| Compound | System | Method | Remark | Optical permittivity along a | Optical permittivity along b | Optical permittivity along c |
|---|---|---|---|---|---|---|
| anatase phase of TiO2 | (001) film coherently strained by 0% in plane, I41/amd, crystal frame of undistorted anatase with a ≤ b | DFT (PBEsol) | the same calculation in PBEsol on the r2SCAN+rVV10 structure missed its lab check | 6.86 | 6.86 | 6.28 |
| perovskite SrTiO3 | (001) film clamped to the lattice of SrMoO3, space group Ima2, pseudocubic axes a ≤ b | DFT-LDA | the same calculation in PBEsol on the r2SCAN+rVV10 structure missed its lab check | 5.91 | 5.91 | 6.21 |
| rutile TiO2 | (110) film strained 25% of the way to the lattice of MoO2, space group Imma, the ideal rutile cell's axes a ≤ b | DFT-LDA | the same calculation in PBEsol on the r2SCAN+rVV10 structure missed its lab check | 7.23 | 7.23 | 8.82 |
| anatase TiO2 with 2 Al for Ti and 1 O vacancy in 8 formula units | lowest arrangement found, (101) film at 0% biaxial strain, space group P-1, the ideal anatase cell's axes | DFT-LDA | the same calculation in PBEsol on the r2SCAN+rVV10 structure missed its lab check; the anatase cell is partly reconstructed; for one orientation of the dopants; its symmetry isn't settled | 5.54 | 5.61 | 5.64 |
| perovskite CaTiO3 supercell of 8 formula units with 2 Ti replaced by Al and 1 O removed | lowest-energy config. found, stress = 0, SG P1, pseudocubic a ≤ b ≤ c | DFT-LDA | the same calculation in PBEsol on the r2SCAN+rVV10 structure missed its lab check | 5.48 | 5.52 | 5.63 |
| perovskite compound GdScO3 | epitaxial (001) film, +2% in-plane biaxial strain, P21/m symmetry, axes a_pc ≤ b_pc | PBEsol on r2SCAN+rVV10 geometries | this method missed its lab check | 4.91 | 4.67 | 4.92 |
| Al/Cl co-substituted anatase TiO2 with 2 Al on the Ti sublattice and 2 Cl on the O sublattice per 8 f.u. | most stable configuration found, cell and ions fully relaxed, P-1 symmetry, ideal anatase axes (a ≤ b) | DFT (PBEsol) | the same calculation in PBEsol on the r2SCAN+rVV10 structure missed its lab check | 4.94 | 4.79 | 3.83 |
| rutile TiO2 supercell (8 formula units) containing 1 oxygen vacancy and 1 Mg substituting for Ti | fully strained (110) epilayer on RuO2, lowest-energy configuration sampled, SG P1, axes as in ideal rutile, a ≤ b | DFT (PBEsol) | the same calculation in PBEsol on the r2SCAN+rVV10 structure missed its lab check; for one orientation of the dopants | 6.13 | 6.22 | 6.74 |
| anatase TiO2 supercell of 8 formula units with 1 Ti replaced by Ca and 2 H added interstitially | most stable of the configurations tested, unstressed, P1 space group, axes in the ideal anatase setting with a ≤ b | PBEsol on r2SCAN+rVV10 geometries | this method missed its lab check | 5.96 | 5.75 | 5.43 |
| Hf-alloyed SrTiO3 perovskite with 2 Hf on the Ti sublattice per 8 formula units | Cc structure, single quasi-random supercell, no applied stress, pseudo-cubic axes a, b, c from shortest to longest | DFT (PBEsol) | the same calculation in PBEsol on the r2SCAN+rVV10 structure missed its lab check; functionals give different space groups | 5.61 | 5.61 | 5.32 |
| perovskite compound BaTiO3 | coherently strained (111) film, biaxial ε_∥ = -2%, R3m symmetry, referred to pseudocubic axes with c ≥ b ≥ a | DFT (PBEsol) | the same calculation in PBEsol on the r2SCAN+rVV10 structure missed its lab check | 6.23 | 6.23 | 6.25 |
| perovskite CaTiO3 with 6 Y for Ca and 6 Al for Ti in 8 formula units | one quasi-random cell, stress-free, space group Pm, pseudocubic axes a ≤ b ≤ c | DFT-LDA | the same calculation in PBEsol on the r2SCAN+rVV10 structure missed its lab check | 4.56 | 4.60 | 4.51 |
| perovskite BaTiO3 with 1 Ti vacancy and 2 O vacancies in 8 formula units | lowest arrangement found, stress-free, space group Cm, pseudocubic axes a ≤ b ≤ c | PBEsol on r2SCAN+rVV10 geometries | this method missed its lab check | 5.45 | 5.45 | 5.21 |
| Ba-alloyed SrTiO3 perovskite with 3 Ba on the Sr sublattice per 4 formula units | lowest arrangement found, (001) film clamped to the lattice of SrVO3, space group P4mm, pseudocubic axes a ≤ b | DFT (PBEsol) | the same calculation in PBEsol on the r2SCAN+rVV10 structure missed its lab check; functionals give different forms of the perovskite cell; for one orientation of the dopants | 6.03 | 6.03 | 5.06 |
| perovskite compound CaTiO3 | (001) epilayer, 0% equibiaxial strain, Pnma, pseudocubic axes chosen so that a ≤ b | PBEsol on r2SCAN+rVV10 geometries | this method missed its lab check | 6.29 | 6.29 | 6.28 |
| anatase TiO2 supercell of 8 formula units with 1 Ti replaced by Dy and 1 H added interstitially | most stable of the configurations tested, unstressed, P1 space group, axes in the ideal anatase setting with a ≤ b | DFT (PBEsol) | the same calculation in PBEsol on the r2SCAN+rVV10 structure missed its lab check | 5.92 | 6.23 | 5.64 |
| anatase-structured TiO2–HfO2 ordered as a (001) superlattice | 1 and 1 cation planes in turn, stress-free, space group C2, the ideal anatase cell's axes a ≤ b | PBEsol on r2SCAN+rVV10 geometries | this method missed its lab check | 5.29 | 5.29 | 4.89 |
| rutile TiO2 supercell (8 formula units) containing 1 oxygen vacancy and 2 Y substituting for Ti | lowest-energy configuration found, (001) film under -2% biaxial strain, space group Imm2, ideal rutile axes with a ≤ b | DFT (PBEsol) | the same calculation in PBEsol on the r2SCAN+rVV10 structure missed its lab check | 5.37 | 5.37 | 5.92 |
| (Ga, Sb) co-doped rutile TiO2 with 2 Ga and 2 Sb on Ti sites in 8 formula units | lowest arrangement found, stress-free, space group Cmmm, the ideal rutile cell's axes a ≤ b | DFT (PBEsol) | the same calculation in PBEsol on the r2SCAN+rVV10 structure missed its lab check | 5.42 | 5.42 | 6.56 |
| perovskite BaTiO3 supercell of 8 formula units with 2 Ti replaced by Al and 1 O removed | most stable configuration found, fully relaxed, P4mm symmetry, pseudocubic a ≤ b ≤ c | PBEsol on r2SCAN+rVV10 geometries | this method missed its lab check | 5.73 | 5.73 | 5.23 |
| perovskite cell of 8 SrTiO3 units with co-substitution of 1 Sr by La and 1 Ti by Ga | P1, one SQS, σ_ij = 0, pseudocubic frame with a ≤ b ≤ c | DFT (PBEsol) | the same calculation in PBEsol on the r2SCAN+rVV10 structure missed its lab check | 5.96 | 5.96 | 6.00 |
| (Sc, Ta) co-doped rutile TiO2 with 2 Sc and 2 Ta on Ti sites in 8 formula units | lowest arrangement found, stress-free, space group Imma, the ideal rutile cell's axes a ≤ b | PBEsol on r2SCAN+rVV10 geometries | this method missed its lab check | 6.02 | 6.02 | 7.00 |
| rutile-structured TiO2 with In-for-Ti and Cl-for-O substitutions (2 and 2, respectively, per 8-f.u. supercell) | lowest arrangement found, stress-free, space group Imma, the ideal rutile cell's axes a ≤ b | DFT (PBEsol) | the same calculation in PBEsol on the r2SCAN+rVV10 structure missed its lab check | 6.16 | 6.16 | 6.79 |
| TiO2:Ge (rutile, 4 Ge_Ti in 8 f.u.) | one quasirandom arrangement, vanishing stress tensor, sp. gr. Cm, ideal rutile crystal axes labeled so that a ≤ b | DFT-LDA | the same calculation in PBEsol on the r2SCAN+rVV10 structure missed its lab check | 5.64 | 5.64 | 6.58 |
| perovskite compound SrTiO3 | (001) film at +1% biaxial strain, space group Ima2, pseudocubic axes a ≤ b | DFT (PBEsol) | the same calculation in PBEsol on the r2SCAN+rVV10 structure missed its lab check | 5.91 | 5.91 | 6.18 |
| Ge-alloyed SrTiO3 perovskite with 1 Ge on the Ti sublattice per 4 formula units | P4/m, cell relaxed at zero pressure, pseudocubic frame with a ≤ b ≤ c | PBEsol on r2SCAN+rVV10 geometries | this method missed its lab check | 5.75 | 5.75 | 5.72 |
| anatase-type TiO2 with Ti-site co-doping by 2 Sc and 2 Sb per 8 formula units | most stable of the configurations tested, unstressed, P2221 space group, axes in the ideal anatase setting with a ≤ b | PBEsol on r2SCAN+rVV10 geometries | this method missed its lab check | 5.17 | 5.17 | 5.11 |
| perovskite SrTiO3 with 1 La for Sr and 1 Al for Ti in 4 formula units | lowest arrangement found, (111) film at -2% biaxial strain, space group P1, pseudocubic axes a ≤ b ≤ c | DFT (PBEsol) | the same calculation in PBEsol on the r2SCAN+rVV10 structure missed its lab check; for one orientation of the dopants | 5.61 | 5.76 | 5.69 |
| anatase-type TiO2 with Ti-site co-doping by 2 Ga and 1 Mo per 16 formula units | most stable configuration found, cell and ions fully relaxed, P-4m2 symmetry, ideal anatase axes (a ≤ b) | DFT (PBEsol) | the same calculation in PBEsol on the r2SCAN+rVV10 structure missed its lab check | 6.52 | 6.52 | 6.06 |
| Mg-alloyed CaTiO3 perovskite with 1 Mg on the Ca sublattice per 8 formula units | stress-free, space group Pm, pseudocubic axes a ≤ b ≤ c | DFT-LDA | the same calculation in PBEsol on the r2SCAN+rVV10 structure missed its lab check | 6.34 | 6.25 | 6.18 |
| coherent, periodic multilayer of rock-salt-type MgO and CaO with layers parallel to (001) | repeated bilayers of 3 and 1 cation planes, free of stress, P4/mmm symmetry, pseudocubic axes chosen so that a ≤ b | DFT-LDA | the same calculation in PBEsol on the r2SCAN+rVV10 structure missed its lab check | 3.46 | 3.46 | 3.35 |
| Nd/F co-substituted anatase TiO2 with 1 Nd on the Ti sublattice and 1 F on the O sublattice per 8 f.u. | most stable configuration found, fully relaxed cell, Cm symmetry, parent anatase axes a ≤ b | DFT-LDA | the same calculation in PBEsol on the r2SCAN+rVV10 structure missed its lab check | 5.75 | 6.28 | 5.73 |